DFT results

Compound  System  Method  Remark  Result
free-standing HfO2 slab (parent phase: polar orthorhombic Pca21, orientation: (001), cation layers: 6)  polar axis ∥ c, H2O coverage of 2 per 26 Å² cell on each face, face signs from as-cut P  r²SCAN+rVV10  not checked against measurements; the film left that phase as it relaxed, and what it became depends on the search  average bond distance in metal layer 1 counting from the positively polarised surface 2.116 Å; average bond distance in metal layer 2 counting from the positively polarised surface 2.110 Å; average bond distance in metal layer 3 counting from the positively polarised surface 2.110 Å; average bond distance in metal layer 4 counting from the positively polarised surface 2.110 Å; average bond distance in metal layer 5 counting from the positively polarised surface 2.110 Å; average bond distance in metal layer 6 counting from the positively polarised surface 2.116 Å
a free-standing (001) film of 6 cation layers cut from polar orthorhombic (Pca21) ZrO2  polar axis c, with 2 × (F⁻ added on the positive face and O replaced by F on the negative face) per 27 Å² cell, faces named by its polarization as cut  r²SCAN+rVV10  not checked against measurements; the film left that phase as it relaxed, and what it became depends on the search  average bond distance in metal layer 1 counting from the positively polarised surface 2.095 Å; average bond distance in metal layer 2 counting from the positively polarised surface 2.143 Å; average bond distance in metal layer 3 counting from the positively polarised surface 2.142 Å; average bond distance in metal layer 4 counting from the positively polarised surface 2.142 Å; average bond distance in metal layer 5 counting from the positively polarised surface 2.143 Å; average bond distance in metal layer 6 counting from the positively polarised surface 2.095 Å
free-standing (100) slab of antipolar orthorhombic (Pbca) Hf0.5Zr0.5O2 with 6 cation layers  hkl for a 10.0 × 5.2 × 5.1 Å cell, Hf/Zr planes alternating, 1 × (O → 2 F) per face per 27 Å²  r²SCAN+rVV10  not checked against measurements  avg. bond length (cation layer no. 1 from the surface, top/bottom avg.) 2.082 Å; avg. bond length (cation layer no. 2 from the surface, top/bottom avg.) 2.139 Å; avg. bond length (cation layer no. 3 from the surface, top/bottom avg.) 2.142 Å